Within PBEsol+DMFT, tungsten titanium iridium oxide (WTi2IrO8) (Cmm2) is found to have a largest persistent d-electron local moment in the paramagnet of 0.058 μ_B, a highest instantaneous on-site magnetic moment of the d electrons of 1.182 μ_B and a ratio of the quasiparticle effective mass to the band mass of 1.021.
Within PBEsol+DMFT, manganese aluminum hafnium oxide (MnAl2HfO6) (R3) (remark: not the ground state) is found to have a largest persistent d-electron local moment in the paramagnet of 4.849 μ_B and a highest instantaneous on-site magnetic moment of the d electrons of 4.864 μ_B.
BaVMnP2 (C2) was studied in PBEsol+DMFT, where its largest persistent d-electron local moment in the paramagnet equals 2.147 μ_B and its highest instantaneous on-site magnetic moment of the d electrons equals 2.718 μ_B.
intermetallic LaMn2Al5 (I4/mmm) was studied in PBEsol+DMFT, where its largest persistent d-electron local moment in the paramagnet equals 2.834 μ_B and its highest instantaneous on-site magnetic moment of the d electrons equals 3.152 μ_B.
AlCo3 (Pm-3m) (+3% biaxial strain in the (001) plane) was studied in PBEsol+DMFT, where its largest persistent d-electron local moment in the paramagnet equals 0.760 μ_B, its highest instantaneous on-site magnetic moment of the d electrons equals 1.564 μ_B and its ratio of the quasiparticle effective mass to the band mass equals 2.059.
BaRh3Zn2 (P6/mmm) (-1.2% biaxial strain in the (0001) plane) was studied in PBEsol+DMFT, where its largest persistent d-electron local moment in the paramagnet equals 0.151 μ_B, its highest instantaneous on-site magnetic moment of the d electrons equals 1.095 μ_B and its ratio of the quasiparticle effective mass to the band mass equals 1.289.
Within PBEsol+DMFT, ruthenium chromium antimonide (RuCrSb2) (Pmc2_1) is found to have a largest persistent d-electron local moment in the paramagnet of 3.020 μ_B and a highest instantaneous on-site magnetic moment of the d electrons of 3.355 μ_B.
Within PBEsol+DMFT, intermetallic Fe4Mn3Ni (Pmmm) is found to have a largest persistent d-electron local moment in the paramagnet of 1.968 μ_B and a highest instantaneous on-site magnetic moment of the d electrons of 2.697 μ_B.
Within PBEsol+DMFT, NiZn2Al (P63/mmc) (on the lattice of PtZn2Al) is found to have a largest persistent d-electron local moment in the paramagnet of 0.016 μ_B, a highest instantaneous on-site magnetic moment of the d electrons of 0.919 μ_B and a ratio of the quasiparticle effective mass to the band mass of 1.085.
Within PBEsol+DMFT, intermetallic TiAu2Zn (P4/mmm) is found to have a largest persistent d-electron local moment in the paramagnet of 0.551 μ_B, a highest instantaneous on-site magnetic moment of the d electrons of 1.728 μ_B and a ratio of the quasiparticle effective mass to the band mass of 1.448.
Within PBEsol+DMFT, manganese ruthenium gallium nitride (Mn2RuGaN) (P4/mmm) is found to have a largest persistent d-electron local moment in the paramagnet of 1.791 μ_B, a highest instantaneous on-site magnetic moment of the d electrons of 2.552 μ_B and a ratio of the quasiparticle effective mass to the band mass of 4.155.
iron lead silicide (Fe6PbSi) (R-3m) was studied in PBEsol+DMFT, where its largest persistent d-electron local moment in the paramagnet equals 2.322 μ_B and its highest instantaneous on-site magnetic moment of the d electrons equals 2.594 μ_B.
Within PBEsol+DMFT, calcium lead copper oxide (CaPbCu4O6) (Pmm2) is found to have a largest persistent d-electron local moment in the paramagnet of 0.821 μ_B and a highest instantaneous on-site magnetic moment of the d electrons of 0.936 μ_B.
C10H10FeN4O10 (P-1) (pressure: 1.5 GPa) was studied in PBEsol+DMFT, where its largest persistent d-electron local moment in the paramagnet equals 3.856 μ_B and its highest instantaneous on-site magnetic moment of the d electrons equals 3.878 μ_B.
intermetallic Co7Pd (P-6m2) was studied in PBEsol+DMFT, where its largest persistent d-electron local moment in the paramagnet equals 0.946 μ_B, its highest instantaneous on-site magnetic moment of the d electrons equals 1.675 μ_B and its ratio of the quasiparticle effective mass to the band mass equals 2.455.
Within PBEsol+DMFT, ThCr2Si2-type BaPd2As2 is found to have a largest persistent d-electron local moment in the paramagnet of 0.000 μ_B, a highest instantaneous on-site magnetic moment of the d electrons of 0.710 μ_B and a ratio of the quasiparticle effective mass to the band mass of 1.022.
intermetallic RuCo4NiGa2 (R-3m) was studied in PBEsol+DMFT, where its largest persistent d-electron local moment in the paramagnet equals 0.848 μ_B, its highest instantaneous on-site magnetic moment of the d electrons equals 1.644 μ_B and its ratio of the quasiparticle effective mass to the band mass equals 2.426.
intermetallic Nb6Cr7 (R-3m) was studied in PBEsol+DMFT, where its largest persistent d-electron local moment in the paramagnet equals 0.325 μ_B, its highest instantaneous on-site magnetic moment of the d electrons equals 2.046 μ_B and its ratio of the quasiparticle effective mass to the band mass equals 1.256.
zirconium niobium carbide (Zr4NbC4) (I4/m) was studied in PBEsol+DMFT, where its largest persistent d-electron local moment in the paramagnet equals 0.171 μ_B, its highest instantaneous on-site magnetic moment of the d electrons equals 1.683 μ_B and its ratio of the quasiparticle effective mass to the band mass equals 1.063.
manganese cobalt indium nitride (MnCo2InN) (P4/mmm) (uniaxially strained by -1.6% along [001]) was studied in PBEsol+DMFT, where its largest persistent d-electron local moment in the paramagnet equals 2.515 μ_B and its highest instantaneous on-site magnetic moment of the d electrons equals 2.938 μ_B.
yttrium ruthenium tin germanide (Y3RuSn3Ge2) (P-62m) was studied in PBEsol+DMFT, where its largest persistent d-electron local moment in the paramagnet equals 0.072 μ_B, its highest instantaneous on-site magnetic moment of the d electrons equals 1.435 μ_B and its ratio of the quasiparticle effective mass to the band mass equals 1.025.
Within PBEsol+DMFT, lanthanum lutetium copper oxide (LaLuCu2O5) (Cm) (uniaxially strained by +3.6% along [010]) is found to have a largest persistent d-electron local moment in the paramagnet of 0.405 μ_B, a highest instantaneous on-site magnetic moment of the d electrons of 0.912 μ_B and a ratio of the quasiparticle effective mass to the band mass of 1.886.
Within PBEsol+DMFT, nickel sodium manganese oxide (NiNa2Mn2O6) (R3) is found to have a largest persistent d-electron local moment in the paramagnet of 2.950 μ_B and a highest instantaneous on-site magnetic moment of the d electrons of 3.127 μ_B.
Within PBEsol+DMFT, iron(II) diphosphate (P2_1/c) is found to have a largest persistent d-electron local moment in the paramagnet of 3.868 μ_B and a highest instantaneous on-site magnetic moment of the d electrons of 3.885 μ_B.
molybdenum vanadium sulfide (Mo3VS8) (P-6m2) ((0001) plane strained biaxially by +1.5%) was studied in PBEsol+DMFT, where its largest persistent d-electron local moment in the paramagnet equals 0.507 μ_B, its highest instantaneous on-site magnetic moment of the d electrons equals 1.822 μ_B and its ratio of the quasiparticle effective mass to the band mass equals 1.480.
Within PBEsol+DMFT, TaIrCo4 (F-43m) (-0.75% biaxial strain in the (001) plane) is found to have a largest persistent d-electron local moment in the paramagnet of 0.517 μ_B, a highest instantaneous on-site magnetic moment of the d electrons of 1.515 μ_B and a ratio of the quasiparticle effective mass to the band mass of 1.713.
orthorhombic MnCoGe was studied in PBEsol+DMFT, where its largest persistent d-electron local moment in the paramagnet equals 2.972 μ_B and its highest instantaneous on-site magnetic moment of the d electrons equals 3.254 μ_B.
intermetallic Ru3Ni (I4/mmm) (pressure: 2 GPa) was studied in PBEsol+DMFT, where its largest persistent d-electron local moment in the paramagnet equals 0.179 μ_B, its highest instantaneous on-site magnetic moment of the d electrons equals 1.587 μ_B and its ratio of the quasiparticle effective mass to the band mass equals 1.329.
Within PBEsol+DMFT, intermetallic Co3PtCu3 (R3m) is found to have a largest persistent d-electron local moment in the paramagnet of 1.257 μ_B, a highest instantaneous on-site magnetic moment of the d electrons of 1.757 μ_B and a ratio of the quasiparticle effective mass to the band mass of 3.104.
Within PBEsol+DMFT, intermetallic Co2PtNi2Al5 (P4mm) (P4mm ordering, 27% unlike pairs) is found to have a largest persistent d-electron local moment in the paramagnet of 0.225 μ_B, a highest instantaneous on-site magnetic moment of the d electrons of 1.331 μ_B and a ratio of the quasiparticle effective mass to the band mass of 1.282.
Within PBEsol+DMFT, intermetallic Mn5Ga (Cmmm) (under biaxial strain of +1% in the (001) plane, other dimensions fixed) is found to have a largest persistent d-electron local moment in the paramagnet of 2.879 μ_B and a highest instantaneous on-site magnetic moment of the d electrons of 3.198 μ_B.
intermetallic Pd3Zn (Fm-3m) was studied in PBEsol+DMFT, where its largest persistent d-electron local moment in the paramagnet equals 0.040 μ_B, its highest instantaneous on-site magnetic moment of the d electrons equals 0.570 μ_B and its ratio of the quasiparticle effective mass to the band mass equals 1.024.